First-principles data

1. TaNbRu6 (P4/mmm), -1.6% biaxial strain in the (001) plane: DFT (LDA) density of electronic states g(E) within roughly 0.2 eV on either side of the Fermi level 1.095 states/eV per atom, mean in-plane stress σ∥ (positive = tensile) -7.195 GPa
2. tetragonal Ba2RuPbO6 (P4/mmm): DFT-r2SCAN (remark: doubtful) density of electronic states g(E) within roughly 0.2 eV on either side of the Fermi level 0.127 states/eV per atom, spin polarization near EF -14.45 %, maximum site-projected spin moment 1.593 μ_B
3. orthorhombic TaWMo (Fmm2), uniaxially strained by +3% along [100]: DFT-PBE density of electronic states g(E) within roughly 0.2 eV on either side of the Fermi level 0.504 states/eV per atom, ⟨vF⟩ 7.093 10⁵ m/s, total energy per atom referenced to zero strain 14.36 meV/atom, σ (uniaxial, tension positive) 8.912 GPa
4. tetragonal WSi2 (I4/mmm), -2.4% uniaxial strain along [110]: LDA+SOC density of electronic states g(E) within roughly 0.2 eV on either side of the Fermi level 0.096 states/eV per atom
5. hexagonal CoAg (P-6m2): revTPSS density of electronic states g(E) within roughly 0.2 eV on either side of the Fermi level 0.652 states/eV per atom, ⟨vF⟩ 4.790 10⁵ m/s, spin polarization near EF -55.67 %, maximum site-projected spin moment 1.836 μ_B
6. Pd4Se (P-421c), -0.5% biaxial strain in the (001) plane: LDA (VWN) density of electronic states g(E) within roughly 0.2 eV on either side of the Fermi level 0.473 states/eV per atom
7. CrB-type HfAl: LDA (VWN) density of electronic states g(E) within roughly 0.2 eV on either side of the Fermi level 0.581 states/eV per atom, ⟨vF⟩ 4.579 10⁵ m/s
8. tetragonal Cd2SSe (P4/mmm): AM05 (remark: doubtful) density of electronic states g(E) within roughly 0.2 eV on either side of the Fermi level 0.104 states/eV per atom